| formula | system | method | remark | result |
|---|---|---|---|---|
| Si2N2O in the amorphous state | reaction Si-O + HBr → Si-Br + H-O of one molecule with one Si-O bond, lowest among the bonds of this kind examined | r²SCAN on r²SCAN+rVV10 geometries | the same calculation in r2SCAN+rVV10 missed its lab check on reaction energies; a learned potential made the glass; the attacked bond doesn't fully break | energy of the product minus that of the free molecule plus the empty glass 0.27 eV |
| one Na atom on free-standing monolayer 1T-ZrS2 with one S vacancy in the upper face | where it lands from below | r²SCAN+rVV10 | the spin state depends on the k-mesh | Hirshfeld-partitioned spin magnetization on Na 0.00 Bohr magnetons; N↑ − N↓ 1 Bohr magnetons |